| Crystal | Symmetry | Functional | Result |
|---|---|---|---|
| Ta₆S | P1̄ | DFT-r2SCAN | intensity reflection coefficient at 450 nm 54 %; intensity reflection coefficient at 550 nm 56 %; intensity reflection coefficient at 633 nm 57 %; intensity reflection coefficient at 650 nm 57 % |
| Rb2PbPuSe4 | P2/m | r2SCAN+rVV10 | V/N 32.0 Å³/atom |
| Na₂YScTe₄ | P2/m | r2SCAN+rVV10 | formation energy per atom -1.49 eV/atom |
| C₁₀H₁₀N₂O₈S₂Zn | P1̄ | r2SCAN+rVV10 | energy above the ground-state hull 193 meV per atom; energy of cohesion 4.84 eV/atom; ρ 2.10 g/cm^3 |